PBEsol predicts that Si: the Si(001) surface with 1 Cl and 2 F added, and 1 Si removed, structure f8e49b has an energy from the start of 0.23 eV.

r2SCAN meta-GGA predicts that CsCu4TeSe2 [P4/nmm] has a density of 6.31 g/cm³, an energy above competing phases of 25 meV/atom, a cohesive energy of 3.36 eV/atom and a states at Fermi level of 0.34 per eV per atom.

r2SCAN meta-GGA gives La2Pt [Pnma] (spin polarisation off) a volume of 35.1 Å³/atom.

DFT (PBE) gives the (001) surface of CsBaNi4As4 [P4/mmm] (alternative slab cut, spin polarization off) a surface energy of 0.45 J/m2.